In2SbGa6Al3P12 (space group C2) / DFT-PBEsol / formation energy: -0.29 eV per atom
Au3Rb2KSb2 (space group R-3m, no. 166) / HSE06@PBE / calculated widest gap in the density of states around EF: 1.585 eV / calculated energy gap between occupied and unoccupied states: 1.585 eV